DFT results

keutschite (AgCu2AsS4), Mo substitutional on As, in the growth limit that most favours this defect by r2SCAN with HSE06 band edges => formation energy with Fermi level in mid gap 0.93 eV
NaErS2 (space group R-3m), interstitial H, in the growth limit that most favours this defect by r2SCAN with HSE06 band edges => formation energy with Fermi level in mid gap 1.76 eV